Formula; Space group; System; Theory; Computed band gap [eV]
CdAl2O4; P21/m; -; HSE06; 4.24
Mg2Hg3ZnS6; P3m1; at 1 GPa; r²SCAN0; 2.40